Within r²SCAN, interstitial C at the Σ3 (111)[1-10] symmetric tilt grain boundary in fluorite NiSi2 (area per solute atom of 0.88 nm²) (remark: not checked against measurements) is found to have a most negative segregation energy from an interstitial site in bulk NiSi2 (negative if segregation is favoured) of -1.12 eV. A neutral vacancy on the carbon sublattice in CTi (space group Fm-3m) (with pure carbon as the reservoir for the removed atom) was studied in r2SCAN+rVV10 on rescaled r2SCAN geometries (remark: not checked against measurements), where its formation enthalpy equals 0.93 eV. The reaction OH* + aniline → NHPh* + H2O (surface group's replacement) on hydroxylated (111) surface of bixbyite-type Y2O3, bearing 3.1 bridging OH groups per square nanometre (1.94 nm² simulation cell) was studied in HSE06-D3(BJ)//r2SCAN+rVV10 (remark: not checked against measurements), where its ΔE_ads before reaction (negative if bound) equals -1.68 eV and its reaction energy for the lowest-energy site found, between separated reactants and separated products equals -0.01 eV. monolayer phosphorene (free-standing) containing C_P was studied in HSE (remark: such sites, shapes and spins missed their lab check), where its total spin moment, charge state -1 equals 0.0 μ_B, its distance from C to the nearest P atom, charge state q = -1 equals 1.78 angstrom and its Bader net charge on carbon in charge state -1 equals -2.05 e. CH3CH2OH* on Rh(111) was studied in r2SCAN+rVV10//rev-vdW-DF2 (remark: the same calculation in rev-vdW-DF2 missed its lab check on binding energies; the slab's lower magnetic state isn't used), where its harmonic Gibbs free energy of adsorption at 10 Pa and 200 °C equals 0.26 eV, its harmonic Gibbs free energy of adsorption at 10 Pa and 300 °C equals 0.50 eV and its harmonic Gibbs free energy of adsorption at 10 Pa and 400 °C equals 0.74 eV. Ru on Al's site in α-Al2O3 (space group R-3c) (charge -1, no free-carrier scattering, 1e20 defects/cm³, averaged over directions) was studied in PBEsol (partly with r2SCAN force constants) + T-matrix and Boltzmann transport (remark: the same calculation in r2SCAN missed its lab check on dopants that give free carriers), where its lattice thermal conductivity κ_L at 300 K in the mass-only approximation for defect scattering equals 29.1 W/(m·K). Within r2SCAN+rVV10, polar orthorhombic (Pca21) Hf0.5Zr0.5O2 with Ce on 3.12% of the cation sites (stress-free, one quasi-random Zr16Hf15CeO64 cell, uniform polarization reversal with oxygen crossing the cation planes, through Pbcm) is found to have a saddle-point volume per cation site of 32.91 Å3 and a computed E_g (at the transition state) of 2.49 eV. A Ga atom (bonded to 5 O at 1.80 to 2.06 Å) in a-InGaZnO (In:Ga:Zn = 3:2:1) (sample 2, generated by quenching, no defect introduced) was studied in HSE06 on r2SCAN geometries (remark: such values missed their lab check; a learned potential made the glass), where its ⁷¹Ga quadrupole coupling constant (C_Q) equals -26.7 MHz. Within rev-vdW-DF2, the band of the C-C stretch of CH bonded to two C and Hf (the higher in wavenumber of 2 such; 2 modes per cell) at the reacting site before the step O-H* + O-Hf(C5H5)(NMe2)2* → (O)2Hf(C5H5)(NMe2)* + HNMe2 (earlier: HfCp(NMe2)3 binds at O-H and loses NMe2 as HNMe2) on amorphous SiO2 slab bearing 4.1 OH per square nanometer of surface (slab model with a cell area of 1.5 nm²) (remark: one small patch, and a learned potential made the glass) is found to have a mean internuclear distance r of the bonds taking part in the stretch of 1.421 angstrom. Within HSE06 on r2SCAN geometries, an O atom (bonded to 1 Ga and 3 Zn; 2.98 Å from the defect) at interstitial H (charge -1; as H on metal; nearest metals Ga at 1.6 Å, In at 2.2 Å, Zn at 2.5 Å, In at 3.4 Å and Ga at 3.5 Å) in a-InGaZnO (In:Ga:Zn = 1:1:4) (remark: such values missed their lab check; a learned potential made the glass; usually not the lowest form at this charge; includes a lasting rearrangement of the glass) is found to have a ¹⁷O NMR quadrupolar coupling parameter C_Q of 2.55 MHz. Within r2SCAN+rVV10, the reaction H2(g) + F* → H* + HF(g) (exchange with a surface group; the two bonds swap partners) at a surface Si atom on fluorine-passivated silicon (111) surface (1.15 nm² simulation cell) (remark: not checked against measurements) is found to have a ΔE_ads before reaction (negative if bound) of -0.03 eV, an energy change on going from the separated reactants to the separated products of 0.93 eV, an E_rxn with the gaseous product still adsorbed, relative to the separated reactants of 0.71 eV and a product desorption energy of 0.22 eV. Within optB88-vdW//rev-vdW-DF2, CHNH2(ads) → CNH2(ads) + H(ads) on Ni-terminated δ-Ni2Si(100) (axes b < a < c) (remark: the same calculation in rev-vdW-DF2 missed its lab check) is found to have a forward activation barrier from the adsorbed reactant of 0.83 eV. Within r2SCAN+rVV10, the reaction Al(CH3)3(g) → Al(CH3)2* + CH3* (dissociative adsorption; Al(CH3)2 goes to the P atom and CH3 to the In atom) at two bonded surface atoms (bare In and bare P) on bare (110) face of InP (computational cell spanning 1.47 nm^2) (remark: charges from the smooth valence density) is found to have a total Bader charge of the atoms that came from the gas (at the transition state) of 0.32 e and a total Bader charge of the atoms that came from the gas (with the products adsorbed) of 0.34 e. Within r2SCAN-D4/SMD//B3LYP-D4 with no outer waters, the aqueous conversion of [Si(C4H5O6)(OH)3] (tetrahedral, singlet, ligand bound by 1 alcohol O, protonated at alcohol O and carboxyl O ×2) to [Si(C4H4O6)(OH)2] (tetrahedral, singlet, ligand bound by 2 alcohol O, protonated at carboxyl O ×2) (balanced by liquid water; ligand, in any protonation state: L-tartrate) (remark: not checked against measurements) is found to have a standard Gibbs free energy change at 25 °C of 11.9 kJ mol⁻¹. Within transition-state theory on r2SCAN+rVV10, the reaction N-H* + Ru(EtCp)(dmpd) → N-Ru(dmpd)* + EtCpH (Ru(EtCp)(dmpd) = (2,4-dimethylpentadienyl)(ethylcyclopentadienyl)ruthenium) at a full inhibitor layer of acetylacetone (enol) (bound by Hacac + NH2* → C5H7O2* + NH3; 3.4 per nm²), less one molecule per cell, on amorphous Si3N4 with 4.3 NH2 and 4.3 NH per 100 Å² of surface (supercell area 1.16 nm², p_gas = 10 Pa) (remark: not checked against measurements; a spectator ligand has slipped on or left its metal; crowded by its periodic images; its edge-sharing tetrahedra may be unusually reactive; one patch of a glass that a learned potential made; the slab has a lower form; with estimated vibrations) is found to have a log10 of the frequency factor for reaction of the adsorbed molecule in s⁻¹ at 250 °C of 12.4 and a log k (base 10, k in s⁻¹) for the surface reaction from the adsorbed state at 250 °C of -20.6. Within r2SCAN+rVV10//rev-vdW-DF2, SiI3N(CH3)2(ads) on TaSi2(10-12) with Si termination (remark: the same calculation in rev-vdW-DF2 missed its lab check) is found to have a chemisorption or physisorption energy (negative if bound) of -0.94 eV and a formation energy w.r.t. CH4(g), NH3(g), SiH4(g), HI(g) and H2(g) of -1.47 eV.